Q: What does optB88-vdW give for the (11$\bar{2}$0) surface plane of Ba$_6$IrPt in No. 148 (film 7.6 angstroms in thickness)?
A: The workfunction is 2.38 eV.

Task: estimate the HSE06 result for the (11$\bar{2}$0) surface plane of Zr$_4$C$_3$P in No. 166 (film 6.7 angstroms in thickness).
Answer: workfunction 3.24 eV

Q: What does r2SCAN give for the (10$\bar{1}$1) surface plane of AlB2-type YB$_2$ (film 15.9 angstroms in thickness)?
A: The workfunction is 3.21 eV.

Task: estimate the PBEsol result for the (0001) surface of Ca3WN3 in P63/m (5.0 Å film).
Answer: workfunction 2.80 eV

Q: What does LDA give for the (11-20) surface of NiPt in P3m1 (5.3 Å film)?
A: The workfunction is 5.23 eV.

Q: What does HSE06 give for the (001) surface plane of Y$_2$AgSe in No. 63 (film 6.2 angstroms in thickness)?
A: The workfunction is 2.96 eV.

Q: What does rVV10 give for the (100) surface plane of LaSc$_2$Rh$_9$ in No. 12 (film 12.6 angstroms in thickness)?
A: The workfunction is 4.65 eV.

Task: estimate the optPBE-vdW result for the (110) surface plane of La$_2$BiTe in No. 141 (film 9.2 angstroms in thickness).
Answer: workfunction 3.35 eV

Task: estimate the vdW-DF3-opt2 result for the (100) surface of SrRhNiGa2 in I-4m2 (6.2 Å film).
Answer: workfunction 3.80 eV

Q: What does optB88-vdW give for the (110) surface plane of Pt$_2$ZnSi$_2$ in No. 12 (film 12.4 angstroms in thickness) (remark: doubtful: the cells may differ in a second way, such as a distortion that only some of them made, so their differences needn't come from the stated change)?
A: The workfunction is 4.91 eV.

Q: What does r2SCAN+SOC give for the (110) surface plane of Sc$_5$Ag$_4$In in No. 123 (film 9.6 angstroms in thickness)?
A: The workfunction is 3.74 eV.

Task: estimate the r2SCAN result for the (110) surface of MnCo4Al5 in P4/mmm (8.0 Å film).
Answer: workfunction 4.85 eV